DFT results

r2SCAN ΔSCF run on InGaZnO4 (space group P2/m), W on In's site, Ga and Zn ordered in rows, charge +3, on the In site with 6 O at 2.15 to 2.21 Å, atom: In with 7 O at 2.09 to 2.55 Å, 3.4 Å from the defect (remark: such values missed their lab check, which had only other elements) finished: In 3d BE shift referenced to the same crystallographic site in the pristine host = 1.22 eV, In 3d core-level binding energy shift relative to the average over In sites in the perfect crystal = 1.20 eV, initial-state component of the indium 3d XPS chemical shift, referenced to the same crystallographic site in the defect-free host = 1.29 eV, final-state contribution to the In 3d core-level shift relative to the same site in the perfect crystal = -0.07 eV